Simulation summary

We ran hybrid DFT (HSE06) on trigonal GaAlAs2 (P3m1, no. 156) and found that its calculated minimum vertical band gap is 1.597 eV.
We ran r2SCAN+rVV10 on trigonal InSnCrF6 (P3, no. 143) (remark: doubtful) and found that its elastic stiffness c33 is 19.67 GPa, its elastic stiffness c44 is 16.28 GPa, its largest local magnetic moment (spin contribution) is 2.530 Bohr magnetons and its polycrystalline Poisson's ratio ν (Hill average) is 0.268.